DFT results

- FeF4 [I-42m]: r²SCAN+D3(BJ) density 3.411 g/cm^3, avg. NN distance rNN 1.720 Å, lattice constant c 5.557 Å, average first-shell bond length around the F site 1.720 Å
- tetragonal Ca1 Co8 Sn4 Sr1 [I422, No. 97]: r²SCAN density 7.243 g/cm^3, avg. NN distance rNN 2.577 Å, lattice parameter a 8.078 Å, lattice constant c 7.546 Å, average Co-site bond length (11 nearest neighbors) 2.771 Å
- cubic Be1 Hg3 S4 [P-43m, No. 215], +2.4% equibiaxial strain in (001): HSE06 density 6.712 g/cm^3, avg. NN distance rNN 2.315 Å, smallest first-neighbour distance of mercury 2.570 Å, longest Hg bond length in the first coordination shell 2.585 Å, perpendicular strain ε⊥ along the (001) normal -3.087 %
- Cd2SnSeTe2 [Immm]: PBEsol density 7.051 g/cm^3, avg. NN distance rNN 2.919 Å, lattice parameter a 4.239 Å, b lattice parameter 5.916 Å, lattice constant c 12.73 Å, average Cd-site bond length (6 nearest neighbors) 2.967 Å
- hexagonal Mg4 Nb2 S9 [P63/m, No. 176]: HSE06 density 3.088 g/cm^3, avg. NN distance rNN 2.367 Å, lattice parameter a 6.350 Å, lattice constant c 17.60 Å, average first-shell bond length around the S site 2.532 Å
- rhombohedral Mg1 O6 Si2 Sn1 [R-3, No. 148], R3 site ordering, fraction of unlike pairs = 75%: r²SCAN+rVV10 density 3.945 g/cm^3, avg. NN distance rNN 1.830 Å, lattice parameter a 4.742 Å, lattice constant c 38.28 Å
- monoclinic Mg2 S2 Se1 Zn1 [C2, No. 5]: PBEsol density 3.845 g/cm^3, avg. NN distance rNN 2.467 Å, lattice parameter a 6.292 Å, b lattice parameter 3.899 Å, lattice constant c 9.090 Å, lattice parameter β (conventional cell) 95.23 deg
- hcp Ni [P63/mmc, No. 194]: PBEsol density 9.367 g/cm^3, avg. NN distance rNN 2.446 Å, lattice parameter a 2.446 Å, lattice constant c 4.016 Å, average Ni-site bond length (12 nearest neighbors) 2.451 Å; vs lab value: a = 2.5, c = 4.09 Å (hexagonal, condensed from nickel vapour); Ni (Fm-3m): density = 8.902 g/cm³ (99.95% pure)